Simulation summary

Calculations on CoTiB₄ in Cmmm with PBE yield a volume per atom of 8.1 A^3/atom.

Calculations on Au₄Cs₂SbP in I4̄m2 with HSE06 yield a volume per atom of 38.8 A^3/atom.

With r²SCAN, we obtain for GaCoMn₂ in R3̄m a volume per atom of 12.9 A^3/atom.

Calculations on Nb₂ZrEu₂O₁₀ in I4₁/a with r²SCAN yield a volume per atom of 12.4 A^3/atom.

With r²SCAN, we obtain for calcium selenide in P6₃/mmc a volume per atom of 26.5 A^3/atom.

Calculations on VTi₄O₅ in C2/m with r²SCAN yield a volume per atom of 10.7 A^3/atom.

With r²SCAN+rVV10, we obtain for FeRbTe₂ in C2/c a volume per atom of 34.8 A^3/atom.

Calculations on KMg2As2 in I4/mmm with r²SCAN yield a volume per atom of 24.9 A^3/atom.

Calculations on U₂BN in R3̄m with r²SCAN yield a volume per atom of 14.0 A^3/atom.

Calculations on Bi₃Lu₃Ca₂ in P6₃/mcm with r²SCAN yield a volume per atom of 28.5 A^3/atom.

With r²SCAN, we obtain for Be₅Co₂Fe₈Si₅ in I4/m a volume per atom of 9.7 A^3/atom.

Calculations on CuMn₃Li₂P₃ in Imm2 with r²SCAN yield a volume per atom of 15.6 A^3/atom.